Computed values

Q: What does r2SCAN + T-matrix and Boltzmann transport give for Gd_C in cubic diamond (C) (neutral, 1 unpaired electron) (remark: this method missed its lab check; leaves out scattering by the defect's spin or reorientation; the force constants are rough; its structure depends on the supercell's size)?
A: The threshold defect concentration (lowering the lattice thermal conductivity at 300 K by 10%) is 6e+17 cm⁻³ and the threshold defect concentration (lowering the lattice thermal conductivity at 300 K by 50%) is 1.1e+19 cm⁻³.

Task: estimate the PBEsol (partly with r2SCAN force constants) + T-matrix and Boltzmann transport result for Fe on Sn's site in rutile SnO2 in P42/mnm (charge -1, 5 unpaired electrons, no free-carrier scattering, averaged over directions) (remark: the same calculation in r2SCAN missed its lab check on dopants that give free carriers; the defect's scattering is probably a little low; leaves out scattering by the defect's spin or reorientation).
Answer: threshold defect concentration (lowering the lattice thermal conductivity at 300 K by 10%) 1.3e+20 cm⁻³

Q: What does PBEsol (partly with r2SCAN force constants) + T-matrix and Boltzmann transport give for Zr_In in wurtzite InN in P63mc, no. 186 (charge +1, no free-carrier scattering, averaged over directions) (remark: the same calculation in r2SCAN missed its lab check on dopants that give free carriers; the defect's scattering is probably a little low; the host's gap nearly or wholly closes in this functional)?
A: The threshold defect concentration (lowering the lattice thermal conductivity at 300 K by 10%) is 1.9e+19 cm⁻³ and the threshold defect concentration (lowering the lattice thermal conductivity at 300 K by 50%) is 3.8e+20 cm⁻³.

Task: estimate the HSE06 (partly with r2SCAN force constants) + T-matrix and Boltzmann transport result for Au on In's site in ZnInGaO4 in R3m (ordered model, neutral, averaged over directions) (remark: the same calculation in r2SCAN missed its lab check; the real, disordered material conducts heat much less well).
Answer: threshold defect concentration (lowering the lattice thermal conductivity at 300 K by 10%) 6.2e+19 cm⁻³

Q: What does r2SCAN + T-matrix and Boltzmann transport give for Mg on Ga's site in α-Ga2O3 in R-3c (charge +1, no free-carrier scattering, averaged over directions) (remark: this method missed its lab check on dopants that give free carriers; the defect's scattering is probably a little low)?
A: The threshold defect concentration (lowering the lattice thermal conductivity at 300 K by 10%) is 6.6e+19 cm⁻³ and the threshold defect concentration (lowering the lattice thermal conductivity at 300 K by 50%) is 9.8e+20 cm⁻³.

Q: What does r2SCAN + T-matrix and Boltzmann transport give for Ni_i in cubic In2O3 (charge +2, 2 unpaired electrons, no free-carrier scattering) (remark: this method missed its lab check on dopants that give free carriers; the defect's scattering is probably a little low; leaves out scattering by the defect's spin or reorientation)?
A: The threshold defect concentration (lowering the lattice thermal conductivity at 300 K by 10%) is 5.8e+19 cm⁻³.

Task: estimate the PBEsol (partly with r2SCAN force constants) + T-matrix and Boltzmann transport result for a substitutional Br impurity at the As site in AsIn (charge +2, no free-carrier scattering) (remark: the same calculation in r2SCAN missed its lab check on dopants that give free carriers; the defect's scattering is probably a little low; the host's gap nearly or wholly closes in this functional).
Answer: threshold defect concentration (lowering the lattice thermal conductivity at 300 K by 10%) 9.2e+18 cm⁻³ and threshold defect concentration (lowering the lattice thermal conductivity at 300 K by 50%) 1.5e+20 cm⁻³